crystal, case, functional, remark, O K-edge absorption cross section at the 1st of 5 peaks [Mb], "O K-edge XANES peak height (absolute cross section, 2nd of 5 peaks) [Mb]", "O K-edge XAS peak height (absolute cross section, 3rd of 5 peaks) [Mb]", O K-edge absorption cross section at the 4th of 5 peaks [Mb], O K-edge absorption cross section at the 5th of 5 peaks [Mb]
low-density a-InGaZnO4 model with ρ = 5.53 g·cm⁻³, "O atom (neighbours Zn at 1.91 Å (which has 4 O), Zn at 2.04 Å (4 O), In at 2.18 Å (6 O), In at 2.25 Å (5 O)), defect-free, melt-quenched sample 1, broadened by 1 eV, energy scale aligned to the experimental peak of ZnO", r²SCAN with a full core hole, not checked against measurements; a learned potential made the glass, 0.83, 0.90, 0.65, 0.50, 0.37